DFT results

We ran r²SCAN on Y₄Sn₂Ge (C2/m) and found that its total magnetic moment per atom is 0.24 μB per atom.